We ran BEEF-vdW on ZrPt2Se3Te3 (P3m1) and found that its calculated bandgap is 0.00 eV. We ran DFT-PBEsol on orthorhombic Al1 B2 N3 (Imm2) (external pressure of 5 GPa) and found that its calculated bandgap is 2.86 eV. We ran DFT-HSE06 on monoclinic hafnia (HfO2) (C2/m) and found that its calculated bandgap is 6.22 eV. In the lab, HfO2 (amorphous) shows a band gap of 5.7 eV (electron energy loss spectroscopy). We ran DFT-HSE06 on orthorhombic Al1 Ga1 Sb2 (Pmm2) and found that its calculated bandgap is 1.27 eV. We ran DFT-HSE06 on tetragonal Al2 Ti1 Zr1 (P4mm) and found that its calculated bandgap is 0.00 eV. We ran r2SCAN+rVV10 on monoclinic Cl6 Li1 Tc1 (C2/m) and found that its calculated bandgap is 0.00 eV. When GaAlB2P4 (Amm2) is calculated with HSEsol, the calculated bandgap is 1.38 eV. When In7AlN4P4 (P3m1) is calculated with M08-HX, the calculated bandgap is 1.45 eV. We ran DFT-HSE06 on tetragonal Ga1 Ge1 Ti4 (P4/mmm) (fixed V4GaGe cell) and found that its calculated bandgap is 0.00 eV. We ran rSCAN on Sc3ZnAl2 (P4/mmm) (-3% biaxial strain in the (110) plane) and found that its calculated bandgap is 0.00 eV. We ran PBEsol+DMFT on tetragonal Ge2 Ti2 V1 Zr1 (P-4m2) (-0.5% biaxial strain parallel to (001)) and found that its calculated bandgap is 0.00 eV. When tetragonal As1 Br1 Zn2 (P-4m2) is calculated with DD-RSH-CAM, the calculated bandgap is 2.26 eV. We ran DD-RSH-CAM on hexagonal Hf1 Li1 N1 O1 (P-6m2) and found that its calculated bandgap is 3.69 eV. We ran r2SCANh on orthorhombic As1 Ga2 In2 Sb3 (Pmm2) (-1% biaxial strain parallel to (100)) and found that its calculated bandgap is 0.42 eV. We ran DFT-r2SCAN on triclinic Cd1 In2 N8 P2 Zn3 (P1) and found that its calculated bandgap is 1.43 eV. We ran DFT-HSE06 on tetragonal Fr4 Na4 Se1 Te3 (I4mm) (+1% strain applied along the [110] axis) and found that its calculated bandgap is 2.39 eV.